DFT results

Within r2SCAN+rVV10, one Y adatom on H-terminated Ru(0001) with H in every fcc hollow (remark: the adatom is metastable, as it's lower once it enters or rearranges the surface) is found to have a distance to the nearest Ru atom (at its lowest site) of 2.67 Å, a height above the clean surface's outermost atom (at its lowest site) of 1.15 Å, a Bader charge (at its lowest site) of 1.52 e and a magnitude of its Hirshfeld spin moment (at its lowest site) of 0.00 μB.